DFT results

We ran r2SCAN on the recoil ejection of H from the surface of H/Si(110) at 1 ML on top Si sites, with an excess of 6.4 H per nm² (kick along the outward normal to the H atom, which has 1 H-Si bond to the surface and is outermost, 1.25 nm² cell at 0 K) (remark: on a coarse k-mesh that may miss the band edges) and found that its calculated slab band gap before the recoil is 2.18 eV. When the recoil ejection of OH from the surface of rearranged form of amorphous HfO2 with F, then modified (added HF: 3.3 per nm²) (kick along the outward normal to the group OH as a whole, which has 3 O-Hf bonds to the surface and whose O lies 3.07 Å below the highest atom, 1.19 nm² cell at 0 K) is calculated with r2SCAN (remark: a learned potential made the glass; on a coarse k-mesh that may miss the band edges), the calculated slab band gap before the recoil is 4.41 eV.